First-principles data

When a surface In atom (bonded to 5 O, and to F of the adsorbate; 1.2 Å below the adsorbate-free surface's top heavy atom; one of 4 alike) beside reacted MoF6 (split into F5MoO (with O from the slab, on In) and F (on In)) on bare bixbyite In2O3(111) (coverage 0.56 per nm²) is calculated with r2SCAN+rVV10 (remark: other products may be lower), the minimum In–O bond length is 2.08 Å, the maximum In–O bond length is 2.24 Å and the d(In–F_ads) is 2.31 Å.